First-principles data

| formula | symmetry | system | theory | remark | result |
|---|---|---|---|---|---|
| ZrIn$_3$ | I4/mmm, tetragonal | (001) biaxial strain, ε = +1.2% | PET-MAD-S 1.6 (machine-learned potential) | - | E(ε) − E(0) 3.386 meV atom⁻¹; mean in-plane stress σ$_∥$ (positive = tensile) 2.016 GPa |
| Pd$_2$In$_3$ | P-3m1, trigonal | (0001) biaxial strain, ε = -2.4% | TM | doubtful: the k-mesh, or the interpolation on it, may be too coarse | E(ε) − E(0) 15.51 meV atom⁻¹; mean in-plane stress σ$_∥$ (positive = tensile) -5.457 GPa |
| Al$_4$PAsSb$_2$ | R3m, rhombohedral | applied [1-100]–[11-20] shear of +1.2% | optB88-vdW | - | E(ε) − E(0) 0.452 meV atom⁻¹; shear stress τ 0.464 GPa |
| β-MoSi$_2$ | - | applied [1-100]–[0001] shear of +5.4% | LDA | - | E(ε) − E(0) 18.20 meV atom⁻¹; shear stress τ 8.273 GPa |
| Cs$_3$K$_2$AgSb$_2$ | R-3m, rhombohedral | (0001) biaxial strain, ε = -3% | OFR2 | - | E(ε) − E(0) 10.29 meV atom⁻¹; mean in-plane stress σ$_∥$ (positive = tensile) -1.435 GPa |
| Ga$_3$AlAs$_2$Sb$_2$ | P3m1, trigonal | (11-20) biaxial strain, ε = -1% | optPBE-vdW | - | E(ε) − E(0) 1.839 meV atom⁻¹; mean in-plane stress σ$_∥$ (positive = tensile) -1.056 GPa |
| CaMgZn$_2$Al | I-4m2, tetragonal | (001) biaxial strain, ε = -1.5% | SOGGA | doubtful | E(ε) − E(0) 2.727 meV atom⁻¹ |
| 4H-SiC | - | (10-10) biaxial strain, ε = +3% | EDIP (force field) | - | E(ε) − E(0) 27.28 meV atom⁻¹; mean in-plane stress σ$_∥$ (positive = tensile) 13.51 GPa |
| α-B | R-3m, rhombohedral | +2.25% strain along the [11-20] axis, no transverse cell relaxation | PBEsol | - | E(ε) − E(0) 4.910 meV atom⁻¹; σ (uniaxial, tension positive) 9.373 GPa |
| 2H-SnS$_2$ | P-3m1, trigonal | applied [0001]–[11-20] shear of +1.5% | r²SCAN+D3(BJ) | - | E(ε) − E(0) 0.151 meV atom⁻¹; shear stress τ 0.140 GPa |
| Al$_4$NAs$_3$ | Amm2, orthorhombic | (001) biaxial strain, ε$_∥$ = +1.5%, ε$_⊥$ = 0 | mBEEF | - | E(ε) − E(0) 4.953 meV atom⁻¹; mean in-plane stress σ$_∥$ (positive = tensile) 2.765 GPa |
| Ge2N2O | Cmc21 | +3% uniaxial strain along [010] | PBEsol | - | E(ε) − E(0) 5.428 meV atom⁻¹; σ (uniaxial, tension positive) 4.257 GPa |
| Sc$_3$In$_3$Al$_2$N$_8$ | P2/m, monoclinic | uniaxial strain ∥ [010]: -1% | PBEsol | - | E(ε) − E(0) 1.154 meV atom⁻¹; σ (uniaxial, tension positive) -3.402 GPa |
| YHOSe | P21/m | -1.5% biaxial strain in the (001) plane | WC | - | E(ε) − E(0) 3.250 meV atom⁻¹; mean in-plane stress σ$_∥$ (positive = tensile) -2.069 GPa |
| TiMo$_2$TaSi$_4$ | Pmm2, orthorhombic | uniaxial strain ∥ [010]: -3% | PET-OMAD-S (machine-learned potential) | - | E(ε) − E(0) 7.216 meV atom⁻¹; σ (uniaxial, tension positive) -4.752 GPa |
| WO3 | Pbcm | +1.5% uniaxial strain along [100] | PET-OMat-S (machine-learned potential) | doubtful | E(ε) − E(0) 2.303 meV atom⁻¹; σ (uniaxial, tension positive) 2.976 GPa |
| SrSnO$_3$ | Imma, orthorhombic | applied [001]–[100] shear of +4.5% | PET-OMAD-S+D3(BJ) (machine-learned potential) | - | E(ε) − E(0) 4.582 meV atom⁻¹; shear stress τ 2.479 GPa |
| Si$_5$CGe$_4$ | I-4m2, tetragonal | applied [110]–[001] shear of +1.2% | GFN1-xTB (tight binding) | - | E(ε) − E(0) 0.484 meV atom⁻¹; shear stress τ 0.640 GPa |
| Ba$_2$SnGe | Amm2, orthorhombic | (001) biaxial strain, ε$_∥$ = +2.25%, ε$_⊥$ = 0 | MACE-MPA-0 (machine-learned potential) | - | E(ε) − E(0) 8.953 meV atom⁻¹; mean in-plane stress σ$_∥$ (positive = tensile) 1.645 GPa |
| Pd$_2$Ag$_2$Al | I4/mmm, tetragonal | applied [100]–[001] shear of +3% | PET-OMat-S (machine-learned potential) | - | E(ε) − E(0) 2.425 meV atom⁻¹; shear stress τ 1.625 GPa |
| BaSi2 | P4332 | -2% biaxial strain in the (111) plane | LDA | - | E(ε) − E(0) 8.821 meV atom⁻¹; mean in-plane stress σ$_∥$ (positive = tensile) -3.039 GPa |
| Sc$_3$AsS$_2$Se$_4$ | Cm, monoclinic | uniaxial strain ∥ [010]: +1.5% | r²SCAN+D3(BJ) | - | E(ε) − E(0) 1.645 meV atom⁻¹; σ (uniaxial, tension positive) 1.539 GPa |
| KCaBiI$_6$ | P312, trigonal | (0001) biaxial strain, ε = -0.8% | r2SCAN | - | E(ε) − E(0) 0.444 meV atom⁻¹; mean in-plane stress σ$_∥$ (positive = tensile) -0.190 GPa |
| ScGa$_2$AlN$_4$ | Pmm2, orthorhombic | uniaxial strain ∥ [100]: +2% | N12 | - | E(ε) − E(0) 3.466 meV atom⁻¹; σ (uniaxial, tension positive) 4.846 GPa |
| Mg2Si | Fm-3m | +1% biaxial strain in the (111) plane | SevenNet-0+D3(BJ) (machine-learned potential) | - | E(ε) − E(0) 1.339 meV atom⁻¹; mean in-plane stress σ$_∥$ (positive = tensile) 1.025 GPa |
| K$_2$Tl$_3$InBr$_6$ | C2, monoclinic | (001) biaxial strain, ε$_∥$ = +1.5%, ε$_⊥$ = 0 | PBEsol | - | E(ε) − E(0) 1.922 meV atom⁻¹; mean in-plane stress σ$_∥$ (positive = tensile) 0.567 GPa |
| Ge7Si3 | R3m | +2.4% biaxial strain in the (11-20) plane | MACE-MPA-0 (machine-learned potential) | - | E(ε) − E(0) 12.03 meV atom⁻¹; mean in-plane stress σ$_∥$ (positive = tensile) 3.444 GPa |
| TaNbPt$_2$Pd$_8$ | C2/m, monoclinic | +4.5% strain along the [100] axis, no transverse cell relaxation | CHGNet 0.3.0 (machine-learned potential) | - | E(ε) − E(0) 17.15 meV atom⁻¹; σ (uniaxial, tension positive) 7.136 GPa |
| Mg$_4$ZnO$_5$ | R-3m, rhombohedral | (0001) biaxial strain, ε = +1.6% | PBEsol | - | E(ε) − E(0) 5.225 meV atom⁻¹; mean in-plane stress σ$_∥$ (positive = tensile) 5.725 GPa |
| NbRhGe | F-43m, cubic | uniaxial strain ∥ [110]: +1.5% | MACE-MPA-0 (machine-learned potential) | - | E(ε) − E(0) 2.249 meV atom⁻¹; σ (uniaxial, tension positive) 2.659 GPa |
| GaAlAsSb | R3m, rhombohedral | (0001) biaxial strain, ε = -3% | optB88-vdW | - | E(ε) − E(0) 18.65 meV atom⁻¹; mean in-plane stress σ$_∥$ (positive = tensile) -3.826 GPa |
| InTe | Fm-3m | -1.2% biaxial strain in the (111) plane | HSE06 | - | E(ε) − E(0) 1.766 meV atom⁻¹; mean in-plane stress σ$_∥$ (positive = tensile) -0.642 GPa |